Cu2InAlS2TeSe (P1) | PET-MAD-S 1.6 (machine-learned potential) | formation energy -0.65 eV per atom
Ba6Cr3O14 (P3) | r2SCAN meta-GGA | formation energy -2.61 eV per atom
orthorhombic ordered Sn<sub>0.125</sub>Ge<sub>0.625</sub>Si<sub>0.25</sub> (#25) | DFT (PBEsol) | formation energy 0.04 eV per atom
tetragonal Mn-Ni-Al compound MnNi<sub>2</sub>Al<sub>3</sub> (#123) | r2SCAN meta-GGA | formation energy -0.56 eV per atom
cubic Ti-Mo-Co compound Ti<sub>2</sub>MoCo (#225) | r2SCAN meta-GGA | formation energy -0.21 eV per atom
rhombohedral Mg<sub>2</sub>CoCuO<sub>6</sub> (magnesium cobalt copper oxide) (#146) | DFT (PBEsol) (remark: doubtful) | formation energy -1.44 eV per atom
rhombohedral TaHf<sub>3</sub>C<sub>2</sub>N<sub>2</sub> (#166) | SCAN (remark: doubtful: it includes the strain energy of another functional's geometry) | formation energy -1.47 eV per atom
trigonal CdGeSe (#156) | rSCAN (remark: doubtful: it includes the strain energy of another functional's geometry) | formation energy -0.03 eV per atom
Fe5Sn (Cmmm) | PET-OMat-S (machine-learned potential) | formation energy 0.08 eV per atom
W3Ta2TiAl2 (Pm) | PET-OMat-S (machine-learned potential) | formation energy -0.13 eV per atom
hexagonal MgCdZnTe<sub>3</sub> (magnesium cadmium zinc telluride) (#186) | HSE06 hybrid DFT | formation energy -0.72 eV per atom
tetragonal Mn-Au compound Mn<sub>2</sub>Au<sub>3</sub> (#139) | r2SCAN meta-GGA | formation energy -0.31 eV per atom
W3Pt2Ni (P4/mmm) | DFT-LDA | formation energy -0.16 eV per atom
tetragonal Nb-Pd compound Nb<sub>5</sub>Pd<sub>2</sub> (#139) | HSE06 hybrid DFT | formation energy -0.25 eV per atom
tetragonal Sc-Co-Ga compound ScCo<sub>2</sub>Ga<sub>2</sub> (#139) | DFT (PBEsol) | formation energy -0.33 eV per atom
monoclinic cadmium orthostannate (Cd<sub>2</sub>SnO<sub>4</sub>) (#12) | DFT (PBEsol) | formation energy -1.33 eV per atom